TaNb2Rh3 [P4/mmm], neutral Ta vacancy, 24-atom cell | r2SCAN | average nearest-neighbor outward relaxation at the defect site -0.084 angstrom | maximum host-atom displacement 0.156 angstrom